We ran r²SCAN on the fcc Ir Σ9 (221)[11̄0] symmetrical tilt grain boundary containing H (interstitial solute, areal density 2.25 nm⁻²) and found that its nearest-neighbour H–Ir spacing (minimum) is 1.72 angstrom, its Q_Bader of solute H is -0.05 e and its normal expansion relative to the clean grain boundary is 0.05 angstrom.